Simulation summary

| crystal | symmetry | functional | remark | result |
|---|---|---|---|---|
| Cu2BiAlOSe3 | P1 | SevenNet-0 (machine-learned potential) | - | shear modulus (VRH average) 16.55 GPa; Hill-averaged Young's modulus 44.76 GPa; Voigt-Reuss-Hill Poisson ratio ν<sub>VRH</sub> 0.352; aggregate compressional wave velocity V<sub>P</sub> 3.424 km s⁻¹; transverse elastic wave velocity in the polycrystal 1.635 km s⁻¹; elastic-constant Debye temperature T<sub>D</sub> 199.5 K |
| Ba<sub>2</sub>IrH<sub>5</sub> | I4mm | GGA-PBEsol | - | shear modulus (VRH average) 18.37 GPa; Hill-averaged Young's modulus 47.60 GPa; C11 57.99 GPa; C12 30.83 GPa; C13 24.74 GPa |
| TiPtAuLi | I-4m2 | PET-MAD-S 1.6 (machine-learned potential) | - | shear modulus (VRH average) 20.29 GPa; Hill-averaged Young's modulus 57.77 GPa; C11 168.4 GPa; C12 88.98 GPa; C13 121.3 GPa; C33 136.5 GPa |
| HfZrGe<sub>2</sub>As<sub>2</sub> | P4mm | GGA-PBEsol | - | shear modulus (VRH average) 75.84 GPa; Hill-averaged Young's modulus 188.9 GPa; C11 225.2 GPa; C12 75.45 GPa; C13 68.21 GPa; C33 238.9 GPa |
| ZnSiSb2 | I-42d | PET-OMAD-S (machine-learned potential) | - | shear modulus (VRH average) 30.47 GPa; Hill-averaged Young's modulus 76.41 GPa; C11 79.24 GPa; C12 37.82 GPa; C13 38.38 GPa; C33 78.15 GPa |
| Mg3ZnS2Te2 | C2 | MACE-MPA-0 (machine-learned potential) | - | shear modulus (VRH average) 17.19 GPa; Hill-averaged Young's modulus 45.72 GPa; frequency of the highest optical mode at Γ in the computed cell 301.6 cm⁻¹; ΔE<sub>mix</sub> vs. I-42d Mg<sub>2</sub>STe and I-42d Zn<sub>2</sub>STe 6.842 meV/atom; Voigt-Reuss-Hill Poisson ratio ν<sub>VRH</sub> 0.330; aggregate compressional wave velocity V<sub>P</sub> 4.427 km s⁻¹ |
| CsSnTe<sub>2</sub>S | P1 | PET-OMat-S (machine-learned potential) | - | shear modulus (VRH average) 4.16 GPa; Hill-averaged Young's modulus 10.99 GPa; frequency of the highest optical mode at Γ in the computed cell 306.1 cm⁻¹; Voigt-Reuss-Hill Poisson ratio ν<sub>VRH</sub> 0.320; aggregate compressional wave velocity V<sub>P</sub> 1.902 km s⁻¹; transverse elastic wave velocity in the polycrystal 0.978 km s⁻¹ |
| Mn<sub>2</sub>VO<sub>4</sub> | C2/m | GGA-PBEsol | not the ground state | shear modulus (VRH average) 32.52 GPa; Hill-averaged Young's modulus 91.18 GPa; largest local spin magnetic moment μ<sub>spin</sub> 3.822 Bohr magnetons; Voigt-Reuss-Hill Poisson ratio ν<sub>VRH</sub> 0.402; aggregate compressional wave velocity V<sub>P</sub> 6.610 km s⁻¹; transverse elastic wave velocity in the polycrystal 2.678 km s⁻¹ |
| Sr3GeO | Imma | GGA-PBEsol | - | shear modulus (VRH average) 20.13 GPa; Hill-averaged Young's modulus 53.22 GPa; Voigt-Reuss-Hill Poisson ratio ν<sub>VRH</sub> 0.322; aggregate compressional wave velocity V<sub>P</sub> 4.051 km s⁻¹; transverse elastic wave velocity in the polycrystal 2.077 km s⁻¹; elastic-constant Debye temperature T<sub>D</sub> 236.8 K |
| MgCd<sub>2</sub>ZnSe<sub>4</sub> | P3m1 | PET-MAD-S 1.6 (machine-learned potential) | - | shear modulus (VRH average) 18.36 GPa; Hill-averaged Young's modulus 49.09 GPa; C11 74.50 GPa; C12 38.63 GPa; C13 33.98 GPa; C33 89.58 GPa |
| GaAl<sub>3</sub>AsSb<sub>3</sub> | R3m | GGA-PBEsol | - | shear modulus (VRH average) 31.48 GPa; Hill-averaged Young's modulus 79.66 GPa; C11 103.5 GPa; C12 35.17 GPa; C13 30.13 GPa |
| MnFe<sub>2</sub>Rh | I4/mmm | MACE-MPA-0 (machine-learned potential) | - | shear modulus (VRH average) 79.13 GPa; Hill-averaged Young's modulus 199.1 GPa; C11 231.5 GPa; C12 106.0 GPa; C13 106.8 GPa; C33 156.0 GPa |
| Y6Al2N | Fm-3m | SevenNet-l3i5 (machine-learned potential) | - | shear modulus (VRH average) 19.06 GPa; Hill-averaged Young's modulus 52.94 GPa; C11 94.72 GPa; C12 71.80 GPa; C44 26.79 GPa; Voigt-Reuss-Hill Poisson ratio ν<sub>VRH</sub> 0.389 |
| Rb5AuO2Te | P4/mmm | PET-OMAD-S (machine-learned potential) | - | shear modulus (VRH average) 9.99 GPa; Hill-averaged Young's modulus 26.04 GPa; C11 40.25 GPa; C12 9.07 GPa; C13 12.37 GPa; C33 52.56 GPa |
| BaOsAsO6 | P312 | GGA-PBEsol | not the ground state; doubtful | shear modulus (VRH average) 20.77 GPa; Hill-averaged Young's modulus 58.34 GPa; C11 185.8 GPa; C12 138.3 GPa; C13 55.77 GPa; C33 114.7 GPa |
| Cd<sub>2</sub>HgZnS<sub>4</sub> | R3m | PET-MAD-S 1.6 (machine-learned potential) | - | shear modulus (VRH average) 16.98 GPa; Hill-averaged Young's modulus 46.63 GPa; C11 85.30 GPa; C12 47.31 GPa; C13 44.97 GPa; C33 107.0 GPa |
| VTi<sub>3</sub>C<sub>4</sub> | I4/mmm | PET-MAD-S 1.6 (machine-learned potential) | - | shear modulus (VRH average) 168.4 GPa; Hill-averaged Young's modulus 411.2 GPa; C11 523.3 GPa; C12 109.4 GPa; C13 106.4 GPa; C33 520.9 GPa |
| Sn<sub>3</sub>Si<sub>2</sub> | Imm2 | PET-OMAD-S (machine-learned potential) | - | shear modulus (VRH average) 22.31 GPa; Hill-averaged Young's modulus 58.75 GPa; Voigt-Reuss-Hill Poisson ratio ν<sub>VRH</sub> 0.317; H<sub>V</sub> (empirical estimate) 3.368 GPa; aggregate compressional wave velocity V<sub>P</sub> 4.143 km s⁻¹; transverse elastic wave velocity in the polycrystal 2.145 km s⁻¹ |
| BaSr3Sn2S8 | C2 | MACE-MPA-0 (machine-learned potential) | - | shear modulus (VRH average) 15.74 GPa; Hill-averaged Young's modulus 40.24 GPa; frequency of the highest optical mode at Γ in the computed cell 340.7 cm⁻¹; ΔE<sub>mix</sub> vs. Ama2 Sr<sub>2</sub>SnS<sub>4</sub> and Ama2 Ba<sub>2</sub>SnS<sub>4</sub> 0.417 meV/atom; Voigt-Reuss-Hill Poisson ratio ν<sub>VRH</sub> 0.279; aggregate compressional wave velocity V<sub>P</sub> 3.748 km s⁻¹ |
| SrZrAg2Zn2 | P-3m1 | PET-OMAD-S (machine-learned potential) | - | shear modulus (VRH average) 25.95 GPa; Hill-averaged Young's modulus 67.85 GPa; C11 130.9 GPa; C12 57.90 GPa; C13 28.19 GPa; C33 72.99 GPa |
| MgSnSe<sub>2</sub> | R-3m | GGA-PBEsol | - | shear modulus (VRH average) 30.31 GPa; Hill-averaged Young's modulus 77.88 GPa; C11 96.94 GPa; C12 37.55 GPa; C13 45.31 GPa |
| LaSi<sub>5</sub> | Immm | PET-OMAD-S (machine-learned potential) | - | shear modulus (VRH average) 56.04 GPa; Hill-averaged Young's modulus 138.4 GPa; frequency of the highest optical mode at Γ in the computed cell 391.5 cm⁻¹; Voigt-Reuss-Hill Poisson ratio ν<sub>VRH</sub> 0.235; aggregate compressional wave velocity V<sub>P</sub> 6.103 km s⁻¹; transverse elastic wave velocity in the polycrystal 3.591 km s⁻¹ |
| AlGa<sub>4</sub>P<sub>4</sub>Sb | R3m | PET-MAD-S 1.6 (machine-learned potential) | - | shear modulus (VRH average) 42.39 GPa; Hill-averaged Young's modulus 106.2 GPa; C11 132.1 GPa; C12 43.40 GPa; C13 34.78 GPa; C33 152.3 GPa |
| Ga<sub>2</sub>Si<sub>2</sub>S<sub>3</sub>O<sub>3</sub> | P1 | SevenNet-0 (machine-learned potential) | - | shear modulus (VRH average) 19.21 GPa; Hill-averaged Young's modulus 50.35 GPa; Voigt-Reuss-Hill Poisson ratio ν<sub>VRH</sub> 0.310; aggregate compressional wave velocity V<sub>P</sub> 4.632 km s⁻¹; transverse elastic wave velocity in the polycrystal 2.429 km s⁻¹; elastic-constant Debye temperature T<sub>D</sub> 312.6 K |
| TiNiC | P-62m | SevenNet-l3i5 (machine-learned potential) | - | shear modulus (VRH average) 54.52 GPa; Hill-averaged Young's modulus 149.4 GPa; C11 233.1 GPa; C12 175.8 GPa; C13 159.1 GPa; C33 272.1 GPa |
| Fe<sub>2</sub>Pt<sub>3</sub>Co | C2/m | PET-OMat-S (machine-learned potential) | - | shear modulus (VRH average) 87.71 GPa; Hill-averaged Young's modulus 229.6 GPa; Voigt-Reuss-Hill Poisson ratio ν<sub>VRH</sub> 0.309; aggregate compressional wave velocity V<sub>P</sub> 4.579 km s⁻¹; transverse elastic wave velocity in the polycrystal 2.409 km s⁻¹; elastic-constant Debye temperature T<sub>D</sub> 334.0 K |
| Hg4Se3Te | R3m | BEEF-vdW | - | shear modulus (VRH average) 10.86 GPa; Hill-averaged Young's modulus 29.48 GPa; C11 52.73 GPa; C12 26.94 GPa; C13 23.33 GPa; C33 57.58 GPa |
| Ti3Ta3Al2C4 | P3m1 | PET-MAD-S 1.6 (machine-learned potential) | - | shear modulus (VRH average) 117.2 GPa; Hill-averaged Young's modulus 278.6 GPa; C11 303.0 GPa; C12 77.98 GPa; C13 82.35 GPa; C33 255.0 GPa |
| In2Si2O7 | C2/m | GGA-PBEsol | - | shear modulus (VRH average) 63.28 GPa; Hill-averaged Young's modulus 167.9 GPa; Voigt-Reuss-Hill Poisson ratio ν<sub>VRH</sub> 0.327; aggregate compressional wave velocity V<sub>P</sub> 7.027 km s⁻¹; transverse elastic wave velocity in the polycrystal 3.564 km s⁻¹; elastic-constant Debye temperature T<sub>D</sub> 518.7 K |
| Zr2CdC | P63/mmc | SevenNet-0 (machine-learned potential) | - | shear modulus (VRH average) 37.80 GPa; Hill-averaged Young's modulus 102.2 GPa; C11 169.2 GPa; C12 81.28 GPa; C13 91.16 GPa; C33 165.5 GPa |
| HfTiO<sub>4</sub> | I4<sub>1</sub>/amd | PET-OMAD-S (machine-learned potential) | - | shear modulus (VRH average) 48.94 GPa; Hill-averaged Young's modulus 135.8 GPa; C11 334.8 GPa; C12 119.3 GPa; C13 134.4 GPa; C33 366.3 GPa |
| Sr<sub>3</sub>AgPd<sub>2</sub>Zn<sub>3</sub>Ga<sub>3</sub> | Cm | PET-MAD-S 1.6 (machine-learned potential) | - | shear modulus (VRH average) 22.76 GPa; Hill-averaged Young's modulus 59.82 GPa; frequency of the highest optical mode at Γ in the computed cell 217.0 cm⁻¹; ΔE<sub>mix</sub> vs. R3m SrPdZnGa and R3m SrAgZnGa 4.714 meV/atom; Voigt-Reuss-Hill Poisson ratio ν<sub>VRH</sub> 0.314; aggregate compressional wave velocity V<sub>P</sub> 3.762 km s⁻¹ |